H2O* → OH* + H* step on the (0001) facet of Ru precovered with 1.3 hfac per nm², 1.59 nm² cell, hfac: hexafluoroacetylacetonate
functional: rev-vdW-DF2
remark: this method missed its lab check on clean surfaces' barriers; the barrier may be too high, as the path starts above the reactants' lowest state; any barrier to entering the layer is left out
energy of the transition state relative to the gas-phase reactant: 0.17 eV

CuAl2 in I4/mcm, free-standing 3.11 nm thick (110) film, 29 atomic layers, both faces Al-terminated and cut 1.35 Å above the next Al layer, with 4.9 H atoms/nm² adsorbed in an ordered layer on the top face, 300 K, current along [1-1-1]
functional: RPBE on rescaled r²SCAN geometries
remark: not checked against measurements
ballistic conductance per width: 28.0 G₀/nm
ballistic conductance per cross-sectional area: 0.685 ×10¹⁵ S/m²
ratio to the bulk's ballistic conductance per area: 0.705
ratio to the bulk's conductivity (at the same constant relaxation time): 0.530
ratio to the clean film's ballistic conductance (along the same crystal direction): 0.854

GaN(10-10) with one NH2 adsorbed at each top-layer Ga site and one H at each top-layer N site, N atom (in H3N2; bonded to H and N, and to Ga of the surface; accepting an H bond from N) of the adsorbed product of the step NH2* + N2H4 → NHNH2* + NH3, adsorbed at an areal density of 1.01/nm²
functional: HSE06 ΔSCF on r²SCAN+rVV10 geometries
remark: its lab check passed, but had no case like this; the product may have lower forms
core-level N 1s binding energy (from the vacuum level of the adsorbate-free surface, calibrated to one measured line): 402.83 eV
core-level N 1s binding-energy shift (relative to the substrate's own line): 1.65 eV

gaseous S2F10, name: disulfur decafluoride
functional: G0W0@ωB97X-D3(BJ)//ωB97X-D3(BJ)
binding energy of occupied level 7 (counted from the highest, with levels of like energy grouped): 19.4 eV

the gas-phase protolysis AlCl3 + CH3CH2OH → Al(CH3CH2O)Cl2 + HCl
functional: collision-limit rate theory on PW6B95-D3(BJ)//ωB97X-D3(BJ)
remark: the same calculation in ωB97M-V missed its lab check on rates; no saddle was found, and the real rate may be far lower; the pair may be trapped as a complex
log10 of an upper bound on the rate constant in cm³ molecule⁻¹ s⁻¹ (100 °C, high-pressure limit): -11.8
log10 of an upper bound on the rate constant in cm³ molecule⁻¹ s⁻¹ (200 °C, high-pressure limit): -11.4
log10 of an upper bound on the rate constant in cm³ molecule⁻¹ s⁻¹ (300 °C, high-pressure limit): -11.2
log10 of an upper bound on the rate constant in cm³ molecule⁻¹ s⁻¹ (400 °C, high-pressure limit): -11.0

polar o-phase (Pca21) Hf0.5Zr0.5O2(001) with RuAl(110) top and bottom contacts shorted together, 8 cation planes thick, ordered alloy, CsCl-type RuAl strained to fit the film, abrupt single-domain model, polarization counted from cubic fluorite, with 1/2 H added for each outermost cation at its top interface, polarized toward the top interface, planes counted from the interface that the polarization points away from
functional: r²SCAN+rVV10
remark: not checked against measurements
out-of-plane polar cation-anion offset in cation plane 2: 0.29 Å
out-of-plane polar cation-anion offset in cation plane 3: 0.30 Å
out-of-plane polar cation-anion offset in cation plane 4: 0.30 Å
out-of-plane polar cation-anion offset in cation plane 5: 0.30 Å
out-of-plane polar cation-anion offset in cation plane 6: 0.31 Å
out-of-plane polar cation-anion offset in cation plane 7: 0.31 Å

clean Ir(111) surface, band of the antisymmetric deformation of CH3 bonded to N (the higher in wavenumber of 2 such; 2 modes per cell) at the reacting site after the step SiMe3* → SiMe2* + Me* (earlier: SiMe3(NMe2) dissociates at its bond to NMe2), 1.0 nm² surface cell
functional: r²SCAN+rVV10
remark: such values missed their lab check in r2SCAN+rVV10; the product may have lower forms
harmonic wavenumber of the band's lowest mode: 1448 cm-1
harmonic wavenumber of the band's highest mode: 1464 cm-1

NH2-terminated α-cristobalite SiO2(101) (4.9 NH2/nm²), surface Si atom (bonded to 3 O, and to O of the adsorbate; 1.5 Å below the adsorbate-free surface's top heavy atom) beside reacted atomic O (turned into H2NO (with NH2 from the slab, on Si)), adsorbed at an areal density of 0.61/nm²
functional: PBEsol ΔSCF on r²SCAN+rVV10 geometries
remark: its lab check passed, but had no case like this; one of several forms of this termination; the surface is metastable, as it has a lower form; other products may be lower
core-level Si 2p3/2 binding energy (from the vacuum level of the adsorbate-free surface, calibrated to one measured line): 106.82 eV
core-level Si 2p3/2 binding-energy shift (relative to the substrate's own line): 0.03 eV

Cl loss from SiHCl3* to give SiHCl2* and Cl* on the Si-terminated (110) facet of Mo3Si already carrying 7.4 Br adatoms per nm², supercell area of 1.35 nm²
functional: optB88-vdW//rev-vdW-DF2
remark: not checked against measurements; an adsorbed state may be short-lived
reaction energy (each species adsorbed separately): 1.89 eV

amorphous gallium-zinc oxide (1:5 Ga:Zn), Ga atom (bonded to 4 O and 1 H; to 4 O without the defect; 1.79 Å from the defect) at an O vacancy with one H 2.5 Å away (charge -1; as H on metal; the missing O was bonded to 1 Ga and 3 Zn; the metals nearest to the vacant site are Ga at 1.6 Å, Zn at 1.6 Å, Zn at 1.7 Å, Zn at 2.5 Å and Ga at 3.2 Å)
functional: LAK on r²SCAN geometries
remark: such values missed their lab check; a learned potential made the glass; metals trap two of the electrons, and in HSE06 such forms are almost never as stable as charge +1
quadrupole coupling C_Q of ⁷¹Ga: 21.6 MHz

amorphous indium-gallium oxide (1:1 In:Ga), O atom (bonded to 3 In and 1 Ga; 3.38 Å from the defect) at interstitial H (charge -1; as H on metal; nearest metals In at 1.8 Å, In at 2.0 Å, Ga at 3.1 Å, Ga at 3.5 Å and Ga at 3.7 Å)
functional: r2SCAN
remark: not checked against measurements; a learned potential made the glass; usually not the lowest form at this charge; without the cell's charged background, about 0.2 eV higher per unit of positive charge; with the core hole its sign may differ
initial-state O 1s binding-energy shift (relative to its element's mean in the defect-free film): 0.45 eV
initial-state O 1s binding-energy shift (relative to the same atom without the defect): 0.03 eV

cubic yttrium oxide in Ia-3, No. 206, Co_Y defect, charge +2, spin 3, on the Y site with 6 O at a mean 2.28 Å, about C1 symmetry, nucleus: O with 1 Co at 1.84 Å and 3 Y at 2.45 to 2.64 Å, 1.84 Å from the atom with the most spin
functional: r²SCAN on HSE06 geometries
remark: a lower, rearranged state exists; in a test radical the isotropic part was over 25% off the all-electron value
isotropic ¹⁷O hyperfine coupling a: -17.8 MHz
axial ¹⁷O hyperfine coupling b (A∥ = a + 2b): 2.27 MHz

individual Na adatom on monolayer graphene
functional: r²SCAN+rVV10
distance to the nearest C atom (at its lowest site): 2.61 Å
height above the clean surface's outermost atom (at its lowest site): 2.15 Å
Bader charge (at its lowest site): 0.92 e
magnitude of its Hirshfeld spin moment (at its lowest site): 0.00 μB

Si0.5Ge0.5(100), with OH on each dimer's Si and H on its Ge, on alternate sides of the row, band of the bend of GeH bonded to three Si (2 modes per cell) at the reacting site before the step O-H* + SiMe3(NMe2) → O-SiMe3* + HNMe2, 1.2 nm² cell
functional: PBEsol
remark: not checked against measurements; one random arrangement of the alloy; rough, from few k-points
infrared intensity (per cell, summed over both in-plane directions): 660 km/mol

H3PO4 attack on a GaCl2(H2O)-NHGa(OH)2(H2O) cluster representing GaN with Ga–N bond rupture in aqueous medium, with 3 extra explicit water molecules and 1 M etchant, route where the new group first attaches to the metal
functional: LC-ωPBE-D3(BJ)/SMD//B3LYP-D4
remark: this method missed its lab check; the change with temperature is unreliable; the metal has fewer neighbors than in many solids, so may react far more easily than its film; the metal may hold too few waters; ωB97M-V's barriers on metals are below measured ones; forms with a further bridge, which can be much lower, were left out
log10 of the Eyring rate per bond in s⁻¹ (80 °C, 1 mol/L of etchant): 3.2
log10 of the Eyring rate per bond in s⁻¹ (160 °C, 1 mol/L of etchant): 4.0

fivefold-coordinated site on ScF3(100), ligand transfer F* + Hacac → acac* + HF, which hands acac to a top Sc atom (originally bonded to 5 F), 1.62 nm² supercell
functional: rev-vdW-DF2//r²SCAN+rVV10
remark: r2SCAN+rVV10 missed its lab check on barriers; a higher saddle may lie on the way; a lower path may exist; a more strongly bound state lies off this path
overall barrier (largest rise from any state to a later one, desorption included): 1.00 eV

H2O2/HCl oxidation of the Ge-Ge bond in GeH(GeH3)(OH)-GeH3, a cluster model of germanium, in water, stepwise oxidation mechanism, with 3 additional explicit waters, etchant as a preformed complex at 1 M
functional: ωB97M-V/SMD//B3LYP-D4
remark: this method missed its lab check; no saddle was found, so a constrained structure stands in for it
Gibbs energy of the first transition state relative to the separated reactants (Ge-O forms, 25 °C): 14.1 kJ/mol

amorphous indium-gallium oxide (1:2 In:Ga), O atom (bonded to 3 Ga at 1.83 to 1.99 Å), no defects, quench #8
functional: r²SCAN with semicore states
remark: such values missed their lab check; a learned potential made the glass
quadrupole coupling C_Q of ¹⁷O: 4.77 MHz

O_i near the a-HfO2/a-Al2O3 interface, 0.9 Å into the amorphous HfO2 from interface 1, bonded to 1 Hf + 1 O at charge +2, bonded to 2 Al + 1 Hf at charge -2
functional: HISS
remark: one site in one model; includes a wider rearrangement of the stack; not converged with the cell's size; its depth differs with its charge; the same calculation in HSE06 missed its lab check
effective correlation energy U (charge 0): 0.48 eV
effective correlation energy U (charge -1): -1.04 eV

P interstitial in a-W64B20N16, starting positions at the largest voids, after relaxation, mean over sites
functional: r2SCAN
remark: this method missed its lab check; a learned potential made the glass; other atoms move most in some hops; single hops understate the barrier to diffusion
barrier of the easiest single hop: 1.75 eV
solution energy at the easiest hop's saddle (against bulk P): 1.65 eV

free-standing rutile (P42/mnm) SnO2(101) slab with 3 cation layers, pristine surface
functional: one-shot HSE06 on r²SCAN+rVV10 orbitals and geometries
remark: not checked against measurements
surface energy (mean of both faces): 1.7 J/m²
energy relative to the bulk rutile (P42/mnm) phase: 936.6 meV per cation

polar orthorhombic (Pca21) HfO2 with Y on 6.25% of the cation sites and Mo on 3.12% of the cation sites, stress-free, one quasi-random Hf29Y2MoO64 cell, lowest unconstrained path found for polarization reversal in 32 formula units
functional: r²SCAN+rVV10
remark: not checked against measurements
switching barrier: 49.8 meV per formula unit

Al7BN8 in Cm, No. 8, Li_i defect, atomically ordered alloy
functional: DD-RSH-CAM
remark: a lower state may be missing; the carriers may be the host's own; this method missed its lab check on levels
zero phonon line (hole capture at charge 0): 4.49 eV
relaxation energy (hole capture at charge 0): 1.42 eV
mean phonon energy (hole capture at charge 0): 90 meV
classical barrier to nonradiative capture (hole capture at charge 0): 1.66 eV
emission peak if radiative (hole capture at charge 0): 3.07 eV
emission width at 300 K (hole capture at charge 0): 0.87 eV

niobium nitride in Fm-3m, No. 225, under (111)[-1-12] shear, all other stress components relaxed
functional: r2SCAN
remark: in r2SCAN the structure is unstable, or nearly so, even before it's strained
distance between the Nb-N neighbours that the load stretches most (at 0% shear strain): 2.206 Å
distance between the Nb-N neighbours that the load stretches most (at 1.4% shear strain): 2.213 Å
distance between the Nb-N neighbours that the load stretches most (at 3.5% shear strain): 2.225 Å
distance between the Nb-N neighbours that the load stretches most (at 7% shear strain): 2.251 Å
distance between the Nb-N neighbours that the load stretches most (at 10.5% shear strain): 2.281 Å
distance between the Nb-N neighbours that the load stretches most (at 14% shear strain): 2.316 Å